formula	case	functional	remark	O 1s XPS binding energy shift (initial-state approximation) referenced to the mean of all O sites in the defect-free film [eV]	O 1s binding energy shift in the initial-state approximation, relative to the same atom without the defect [eV]
amorphous InGaZnO4	O atom (bonded to 1 In, 1 Ga and 1 Zn; 2.82 Å from the defect) at interstitial H (charge +1; as a hydroxyl; nearest metals In at 2.5 Å, In at 2.7 Å, In at 2.7 Å, Ga at 2.7 Å and Ga at 2.8 Å)	r2SCAN	not checked against measurements; a learned potential made the glass; without the cell's charged background, about 0.2 eV higher per unit of positive charge; with the core hole its sign may differ	-0.32	0.07